[rev-vdW-DF2] MoTaS3Se (P3m1), -2% [1-100] uniaxial strain: DOS within ~0.2 eV of EF = 0.432 states/eV per atom, E_strained − E_unstrained = 4.344 meV per atom, tension-positive uniaxial stress = -3.501 GPa